Simulation summary

CaAuF7 (space group P-1); PBE; energy of formation: -1.9 eV per atom
Rb2LiAlF6 (space group P-3m1); r2SCAN; energy of formation: -3.5 eV per atom
MgNi2H6 (space group Fd-3m); r2SCAN; energy of formation: 0.1 eV per atom
Mn3Fe2Cl12 (space group R-3); r2SCAN+rVV10; energy of formation: -1.4 eV per atom